Simulation summary

- amorphous HfO2 surface bearing 6.7 OH groups per nm², reaction O-H* + Hf(NMe2)4 → O-Hf(NMe2)3* + HNMe2 (Hf(NMe2)4 = tetrakis(dimethylamido)hafnium) at a full inhibitor layer of HCOOH (bound by HCOOH + OH* → CHO2* + H2O; 6.7 per nm²), less one molecule per cell,, lateral cell area: 1.19 nm²: r2SCAN+rVV10 (remark: not checked against measurements; a lower path may exist; an unconfirmed saddle; one patch of a glass that a learned potential made; other bonds change too; the inhibitors move aside, over an unknown barrier) transition-state energy (relative to the separated reactants) -1.12 eV, activation barrier (from the adsorbed state) 0.16 eV
- bare TiN(100), tricarbonyl(1,3-cyclohexadiene)ruthenium adsorbed on a full inhibitor layer of aniline (bound by aniline → C6H6N* + ½ H2; 4.5 per nm²), 1.78 nm² cell: r2SCAN+rVV10 shortest distance from the molecule's C to an inhibitor's H 2.62 Å, height of the precursor's Ru above the undisturbed layer's top heavy atom 3.6 Å, net Bader charge of the adsorbed molecule -0.02 e
- bare Cu(111), reaction [C8H20NSi]* + Ru(EtCp)2 → EtCp* + [C8H20NSi]Ru(EtCp)* (Ru(EtCp)2 = bis(ethylcyclopentadienyl)ruthenium) at a full inhibitor layer of butyl(dimethylamino)dimethylsilane (bound by SiMe2(nBu)(NMe2) → SiC8H20N* + ½ H2; 1.3 per nm²), 1.48 nm² cell, gas at 10 Pa: transition-state theory on rev-vdW-DF2//r2SCAN+rVV10 (remark: not checked against measurements; an unconfirmed saddle; the product can fall back, so it assumes a further step that takes 1 s; with estimated vibrations) log10 of the net rate per site in s⁻¹, ignoring competing reactions (150 °C) -34.1, log10 of the net rate per site in s⁻¹, ignoring competing reactions (250 °C) -30.1, log10 of the net rate per site in s⁻¹, ignoring competing reactions (350 °C) -27.3
- bare tungsten(110), bis(tert-butylimido)bis(dimethylamido)molybdenum adsorbed on a full inhibitor layer of butanethiol (bound by BuSH → C4H9S* + ½ H2; 6.1 per nm²), lateral cell area: 1.48 nm²: r2SCAN+rVV10 (remark: not checked against measurements) molecular adsorption energy (negative if bound) -0.58 eV